First-principles data

r2SCAN+rVV10 run on P42/mnm RuO2(110) on P-6m2 WC(10-10) finished: ideal work of separation (W_sep) = 2.17 J m⁻², closest atomic contact across the interface = 1.41 Å, work function of RuO₂ minus that of WC = 0.0595 eV
r2SCAN+rVV10 run on tetragonal bismuth oxytelluride (112) on titanium dioxide (101) (P4₂/mnm), lattice match 2 finished: ideal work of separation (W_sep) = 0.438 J m⁻², closest atomic contact across the interface = 2.43 Å, interface dipole potential = -0.283 eV